| Crystal | Symmetry | Case | Method | Surface energy per unit area [J/m2] |
|---|---|---|---|---|
| CdZnO2 | R3m | (11-20) surface, 6.9 Å film | CHGNet 0.3.0 (machine-learned potential) | 0.49 |